DFT results

Task: estimate the LDA result for an anatase cell of 8 TiO$_{2}$ units with 1 of its titanium atoms replaced by silicon ((101) film at -2% biaxial strain, space group Cm, the ideal anatase cell's axes) (remark: not checked against measurements; includes local shifts around the defects).
Answer: mean polar displacement of Ti along a 0.004 Å, mean polar displacement of Ti along b 0.000 Å, mean polar displacement of Ti along c 0.009 Å and ionic polarization from formal charges 1.7 μC/cm²

Q: What does rev-vdW-DF2 give for an ordered monolayer of the carboxylic acid C5H10O2 (R-COOH → RCOO* + ½ H2, R = butyl) on bare Mo(110) surface (Γ = 4.09 molecules nm⁻², 2/cell) (remark: not checked against measurements)?
A: The work function of the uncoated surface is 4.84 eV.

Task: estimate the DD-r²SCAN result for a chromium-on-gallium substitution in gallium mononitride (spin magnetic moments of 3 and 4 μB in charge states 0 and -1, respectively) (remark: such values missed their lab check).
Answer: emission width at 0 K (hole capture at charge -1) 0.50 eV

Q: What does rev-vdW-DF2 give for gaseous GaC4Cl2H10NO, the monomer of Ga2(dmae)2Cl4 (from the crystal with space group P21/c, 2 formula units per primitive cell)?
A: The dipole moment is 7.03 D and the lowest harmonic wavenumber is 33 cm-1.